## Ca2Zn3In (Cm), Ag substituting for In, 1 in 4
BEEF-vdW results
D(E) averaged from about 0.4 eV below to about 0.4 eV above EF: 0.518 states/eV per atom

## Ir2RhGa4 (I4/mmm, #139), rhodium-site cobalt, site fraction 1/4
HSE06 results
D(E) averaged from about 0.4 eV below to about 0.4 eV above EF: 0.313 states/eV per atom

## Sr3Mg4Y (P4/mmm, #123), neutral strontium-on-yttrium antisite defect, 32-atom supercell
PBEsol results
D(E) averaged from about 0.4 eV below to about 0.4 eV above EF: 0.906 states/eV per atom

## Ti4C3Sb (P63/mmc, #194)
TASK results
D(E) averaged from about 0.4 eV below to about 0.4 eV above EF: 0.367 states/eV per atom